At the r²SCAN level, a (11-20)-oriented surface of benitoite (BaTiSi3O9) shows an ionization energy of 6.5 eV.
At the DD-r2SCANH with spin-orbit coupling level, CsV3O8 (P2_1/m) shows a theoretical band gap of 4.4 eV.
At the r2SCAN+rVV10, without spin-orbit coupling, at 300 K level, SiTeS (P2_1/c) shows a density-of-states mass of the electrons of 2.18 mₑ and a density-of-states mass of the holes of 4.73 mₑ.
According to HSE, InGaO2 (R32) has a theoretical least direct gap of 1.59 eV and a theoretical band gap with spin-orbit coupling of 1.39 eV.
According to r2SCAN+rVV10, RbSnTe2 (I4/mcm) has an energy of formation of -0.7 eV/atom.
According to r2SCAN+rVV10, SiTe2 (Fdd2) has a bulk modulus of 19 GPa.
At the the study of a defect (r2SCAN, against HSE06's band edges) level, Rh on Sn's site in BeSnAsP (Cc) shows a defect's formation energy in mid-gap, under the growth that favours it of 2.50 eV.
At the HSEsol level, CaHg16Be15Te32 (I-4) shows a net moment of 0.0 μB/atom.
According to r2SCAN for the defects, against the other code's G0W0 band edges, SrAg2GeSe4 (I222) has a p-type doping limit above G0W0's valence-band top of -0.81 eV and a n-type doping limit below G0W0's conduction-band bottom of 0.57 eV.
According to an estimate of Ce³⁺'s light (r2SCAN+U ΔSCF and a learned potential's force constants, scaled to measurement), La2MgO2Se2 (P-4m2) has an estimated energy of Ce³⁺'s 5d-4f emission of 2.47 eV.
According to r²SCAN, Ta2Nb2Pd (Fmmm) has an energy of formation of -0.1 eV/atom.
At the r²SCAN level, the (101) surface of LiCd2InS4 (I-42m) shows a surface energy of 0.6 J/m2.